orthorhombic TaNbCu2Al2(010) surface (space group Amm2, No. 38) by r²SCAN → WF 4.52 eV
orthorhombic Pd5Au4Al(151) surface (space group Cmmm, No. 65) by GGA-PBEsol → WF 5.20 eV
orthorhombic CoNi(001) surface (space group Pmma, No. 51) by r²SCAN → WF 4.82 eV
tetragonal Mn3Cu(103) surface (space group P4/nmm, No. 129) by r²SCAN → WF 4.11 eV
hexagonal Ta3MoS6(11-24) surface (space group P6_3/mcm, No. 193) by r2SCAN+rVV10 → WF 4.47 eV
orthorhombic NbPt(111) surface (space group Pmmn, No. 59) by r²SCAN → WF 4.65 eV
trigonal RuIr3Te8(0001) surface (space group P-3m1, No. 164) by r²SCAN → WF 5.02 eV
tetragonal Mg2Pt4Si(112) surface (space group P4/mmm, No. 123) by r²SCAN → WF 4.79 eV
monoclinic AgHgCdTe3(11-2) surface (space group C2/m, No. 12) by r²SCAN → WF 5.11 eV
orthorhombic ZrIrSi(112) surface (space group Pnma, No. 62) by GGA-PBEsol → WF 4.33 eV
tetragonal NiAuAl(111) surface (space group P4/nmm, No. 129), no spin by r2SCAN+rVV10 → WF 4.82 eV
hexagonal CuAs(10-10) surface (space group P6_3/mmc, No. 194) by r²SCAN → WF 4.73 eV
MoNiPd (space group Pmmn), (013) surface, no spin by r²SCAN → WF 4.78 eV
VTcSi4 (space group P6422), (11-22) surface by r²SCAN → WF 4.46 eV
hexagonal AlTaN2(10-14) surface (space group P6_3/mmc, No. 194) by r²SCAN → WF 3.96 eV
V3Ag (space group P4/nmm), (001) surface by r²SCAN → WF 3.94 eV
orthorhombic YSnGe(111) surface (space group Cmcm, No. 63) by r²SCAN → WF 3.88 eV
HfCo2 (space group P63/mmc), (11-22) surface by r²SCAN → WF 4.23 eV
rhombohedral LiMgB3C3(0001) surface (space group R-3c, No. 167) by r²SCAN → WF 3.24 eV
Ba2LuGaSnO3 (space group P4/nmm), (201) surface by r²SCAN → WF 2.58 eV
tetragonal HfNi4Si2(210) surface (space group P4_2/mnm, No. 136), no spin by r²SCAN → WF 4.35 eV
hexagonal Co3RhSn4(20-21) surface (space group P-62m, No. 189) by r²SCAN → WF 4.40 eV
triclinic TaMo2Te4(010) surface (space group P-1, No. 2) by r²SCAN → WF 4.92 eV
hexagonal Hf3Ta2Si3(0001) surface (space group P6_3/mcm, No. 193) by r²SCAN → WF 3.60 eV
alpha2-Au3Zn(201) surface by r²SCAN → WF 5.03 eV
tetragonal LaGaN(111) surface (space group P4/nmm, No. 129) by LDA → WF 3.16 eV
tetragonal ZrZnGa2(111) surface (space group P4/mmm, No. 123) by r²SCAN → WF 4.45 eV
monoclinic ScHf8TiN12(10-1) surface (space group P2/m, No. 10) by r²SCAN → WF 2.16 eV
D022 TaPd3(114) surface by r²SCAN → WF 4.55 eV
monoclinic NiPd3Si4(012) surface (space group P2_1/m, No. 11), no spin by r²SCAN → WF 4.80 eV
monoclinic ScTi5N3(010) surface (space group C2/m, No. 12) by GGA-PBEsol → WF 3.13 eV
triclinic Ni13Pd2(012) surface (space group P-1, No. 2) by r²SCAN → WF 4.66 eV